Calculated properties

HfCrN2 [No. 187], lattice fixed to that of HfWN2 | DFT-PBEsol (remark: doubtful) | theoretical band gap 0.00 eV
Ga2NAs [P3m1], +1.2% biaxial strain in the (0001) plane | hybrid DFT (HSE06) | theoretical band gap 0.00 eV